cubic intermetallic AuZnGa (F-43m)
functional: DFT-r2SCAN
formation energy: -0.21 eV/atom

hexagonal samarium rhodium boride (SmRh$_3$B$_2$) (P6/mmm)
functional: DFT-r2SCAN
formation energy: -0.75 eV/atom

orthorhombic Sr4CoTaO8 (Cmmm, orthorhombic)
functional: DFT-r2SCAN
formation energy: -2.90 eV/atom

Rh2Ag5AlSi2 (P4/mmm)
functional: DFT-r2SCAN
formation energy: -0.24 eV/atom

trigonal potassium lithium selenide (KLi$_5$Se$_3$) (P3m1)
functional: r2SCAN+rVV10
formation energy: -1.34 eV/atom

hexagonal yttrium scandium selenide (YScSe$_2$) (P6$_3$/mmc)
functional: DFT-r2SCAN
formation energy: -1.88 eV/atom

Ca3SbP (Pnma)
functional: DFT-HSE06
formation energy: -1.21 eV/atom

cubic ordered Cs$_{0.5}$K$_{0.5}$MgF$_3$ (Pm-3m)
functional: DFT-r2SCAN
formation energy: -3.51 eV/atom